Calculated properties

dissociative electron capture by gaseous IrH(CO)$_4$ to give Ir(CO)$_4$ + H⁻ was studied in r²SCAN-D4//ωB97X-D3(BJ) (remark: not checked against measurements), where its thermochemical onset at 0 K equals 2.35 eV. Tetrakis(dimethylamido)hafnium adsorbed on a full inhibitor layer of bis(dimethylamino)dimethylsilane (bound by SiMe2(NMe2)2 + H* → SiC4H12N* + C2H7N; 2.1 per nm²), less one molecule per cell, on amorphous SiO$_2$ with 4.1 OH/nm² (1.45 nm² surface unit cell) was studied in transition-state theory on r²SCAN+rVV10 (remark: not checked against measurements; one patch of a glass that a learned potential made; the reference layer relaxed to a lower form; the slab has a lower form; with estimated vibrations), where its E$_a$(molecular desorption, 250 °C) in the Arrhenius rate law equals 0.65 eV, its log10 of the pre-exponential for desorption of the adsorbed molecule without reaction, in s⁻¹, at 250 °C equals 19.1, its log10 k$_{des}$ (k$_{des}$ in s⁻¹) for desorption of the intact molecule at 150 °C equals 11.4 and its log10 k$_{des}$ (k$_{des}$ in s⁻¹) for desorption of the intact molecule at 250 °C equals 12.9. The reaction Co(CO)2* → Co(CO)2(g) at the added Co atom (originally bonded to 3 Co) on Co(0001) surface with an adatom (surface unit cell of 1.31 nm²) was studied in RPBE//r²SCAN+rVV10 (remark: not checked against measurements), where its E$_{des}$ of the etch product equals 2.24 eV. Within rev-vdW-DF2//r²SCAN+rVV10, the etch step *NbF3 + *F → NbF4(g) (the Nb is an adatom, and takes F from the terrace) on Nb(110) with 3.3×10¹⁴ F/cm² on its terrace (surface unit cell of 1.23 nm²) (remark: not checked against measurements; a higher saddle may lie on the way; the initial surface has a lower form) is found to have an energy barrier of 0.43 eV. 4H-SiC (P63mc) doped with gallium to 1.0×10²¹ cm⁻³ (2.08% of the carbon sites) (neutral dopant in a periodic supercell, hexagonal site with 4 Si neighbors, undoped r2SCAN lattice parameters, 3m site symmetry, without SOC) was studied in TASK on r²SCAN geometries (remark: not checked against measurements; another form is close in energy, and other methods may prefer it; the valence band edge is ill-defined), where its calculated mean energy of the second-lowest minority-spin impurity band in the gap (above the valence band edge) equals 1.17 eV, its calculated bottom of the second-lowest minority-spin impurity band in the gap (above the valence band edge) equals 1.08 eV, its calculated top of the second-lowest minority-spin impurity band in the gap (above the valence band edge) equals 1.25 eV, its filling of the second-lowest minority-spin impurity band in the gap equals 50 %, its share on Ga of the second-lowest minority-spin impurity band in the gap equals 31 % and its projection of the second-lowest minority-spin in-gap impurity band onto the atoms adjacent to Ga equals 25 %. Within r2SCAN, an O atom (bonded to 2 In and 1 Zn; 3.70 Å from the defect) at interstitial H (charge -1; as H on metal; nearest metals Zn at 1.7 Å, Zn at 1.8 Å, In at 2.8 Å, Zn at 2.9 Å and Zn at 3.1 Å) in amorphous In-Zn-O with In:Zn = 1:1 (remark: not checked against measurements; a learned potential made the glass; usually not the lowest form at this charge; without the cell's charged background, about 0.2 eV higher per unit of positive charge; with the core hole its sign may differ) is found to have an initial-state O 1s core-level binding energy shift relative to the O average in the defect-free film of -0.84 eV and an initial-state O 1s core-level binding energy shift relative to the same atom in the defect-free structure of -0.06 eV. Within r2SCAN, a free-standing 0.75 nm diameter [111] nanowire of RhSi [P213] (28 atoms per repeat, as Rh14Si14) (remark: partly reconstructed from the ideal cut) is found to have a calculated electronic band gap of 0.14 eV. Within PBEsol on rescaled r²SCAN geometries, a F$_\text{i}$ center in cubic AuAl$_2$ [Fm$\bar{3}$m, no. 225] (lowest-energy site, F referenced to gas-phase F$_2$) (remark: not checked against measurements) is found to have an energy of solution ΔE$_{sol}$ (ZPE not included) of -1.66 eV and a ZPE-corrected solution energy (ZPE from r2SCAN) of -1.63 eV. Within one-shot HSE06 on r²SCAN+rVV10 orbitals and geometries, a β-Ga$_2$O$_3$(001) slab in vacuum (6 cation layers, bulk space group C2/m) (12.2 × 3.0 × 5.8 Å cell setting, 2×1 lateral supercell, uptake of 2 H$_2$O per 37 Å² of each surface) (remark: not checked against measurements; sensitive to the arrangement of H) is found to have an ionisation potential shift relative to the clean slab (measured from the bulk valence band maximum, averaged over the two faces) of -2.65 eV. An O atom (bonded to 2 In and 1 Zn; 1.97 Å from the defect) at interstitial H (charge -1; as a hydroxyl; nearest metals Ga at 2.4 Å, In at 2.7 Å, In at 2.9 Å, Zn at 2.9 Å and In at 3.1 Å) in amorphous oxide with a metal composition of In:Ga:Zn = 2:1:1 was studied in HSE06 on r²SCAN geometries (remark: such values missed their lab check; a learned potential made the glass; the structure isn't a minimum in HSE06; it may ionize in a larger cell; metals trap two of the electrons, and in HSE06 such forms are almost never as stable as charge +1; includes a lasting rearrangement of the glass), where its ¹⁷O C_Q equals 4.92 MHz. Within ωB97M-V//PBE0-D3(BJ), the gas-phase reaction BF3(OMe2) → BF3 + Me2O (remark: this method missed its lab check) is found to have a BDE at 298 K of 60.6 kJ/mol, a Gibbs energy change on reaction at 298 K and 1 bar of 14 kJ/mol, a Gibbs energy change on reaction at 500 K and 1 bar of -17 kJ/mol and a Gibbs energy change on reaction at 700 K and 1 bar of -48 kJ/mol. Within r2SCAN, an In atom (bonded to 5 O; 2.56 Å from the defect) at an O vacancy holding one H (charge -1; as H on metal; the missing O was bonded to 2 In and 1 Ga; nearest metals Ga at 2.1 Å, Ga at 2.3 Å, In at 2.6 Å, In at 2.8 Å and In at 3.5 Å) in InGaZnO$_4$ (amorphous) (remark: not checked against measurements; a learned potential made the glass; it may ionize in a larger cell; metals trap two of the electrons, and in HSE06 such forms are almost never as stable as charge +1; without the cell's charged background, about 0.2 eV higher per unit of positive charge; with the core hole its sign may differ) is found to have an initial-state In 1s core-level binding energy shift relative to the In average in the defect-free film of 0.14 eV and an initial-state In 1s core-level binding energy shift relative to the same atom in the defect-free structure of 0.37 eV.